DFT results

Task: estimate the r²SCAN+rVV10 result for Cs2OsCl2F4 (Fmmm).
Answer: average electron effective mass 21.00 m_e